First-principles data

binary-encounter-Bethe (BEB) theory on Hartree-Fock orbitals with an ωB97M-V threshold run on gaseous BF3, name: boron trifluoride (remark: not checked against measurements; its ionization threshold is unsure) finished: peak electron-impact TICS = 4.17 Å², E(σ_max) for electron-impact ionization = 126 eV
RPBE//rev-vdW-DF2 run on reaction of adsorbed cyclo[C(C(C)(CH₂))CCHC(CH₂)CHCH] with adsorbed O to adsorbed cyclo[C(C(C)(CH₂))CCC(CH₂)CHCH] and OH on Ru(101̄5) (remark: a lower minimum lies just before the saddle) finished: activation barrier with respect to the separately adsorbed reactants = 1.61 eV